DFT results

Q: What does r2SCAN give for Sr2ScAlO5 (Ima2) (300 K)?
A: The lattice thermal conductivity (κ_l) along [100] is 2.3 W/(m·K), the lattice thermal conductivity along [010] is 2.6 W/(m·K) and the c-axis lattice thermal conductivity is 3.6 W/(m·K).